DFT results

[RPBE at r²SCAN's lattice] ZnO, Cu_Zn-Liᵢ complex, defect charge +1, C1 point symmetry: shortest Li–O bond length at the defect = 1.901 angstrom